compound & symmetry & case & theory & remark & conduction band minimum below the vacuum level [eV] & expt. \\
\hline
(0001)-oriented tin dioxide surface & P3$_{2}$21, no. 154 & 8.5 Å film & PBE & - & 5.7 & SnO2 (P42/mnm): electron affinity 4.45 eV \\
(010)-oriented tantalum pentoxide surface & Cmmm, no. 65 & 19.5 Å film & PBE & - & 4.5 & Ta2O5 (phase not stated): electron affinity 3.3 eV \\
(100)-oriented Ga$_{2}$InAs$_{3}$ surface & I$\bar{4}$m2, no. 119 & 8.3 Å film & r²SCAN & - & 3.9 & - \\
(010)-oriented ZnBe$_{3}$O$_{4}$ surface & Amm2, no. 38 & 17.0 Å film & PBE & - & 4.0 & - \\
Nb$_{4}$SiTe$_{4}$ & Pbam, no. 55 & nanosheet, 2 layers & HSE06 & doubtful: the step to a band edge, which was taken from another method's bands, may not hold here & 4.9 & - \\
(11$\bar{2}$0)-oriented wurtzite aluminum arsenide surface & P6$_{3}$mc, no. 186 & 6.0 Å film & RPBE+D3 & - & 4.4 & AlAs (F-43m): electron affinity 3.5 eV (300 K) \\
(11$\bar{2}$0)-oriented ordered Ga$_{0.5}$Al$_{0.5}$N surface & P3m1, no. 156 & 7.8 Å film & HSE06@PBE & - & 3.0 & - \\
(010)-oriented ordered Ga$_{0.5}$Al$_{0.5}$P surface & Pmc2$_{1}$, no. 26 & 20.2 Å film & PBE+SOC & - & 4.1 & - \\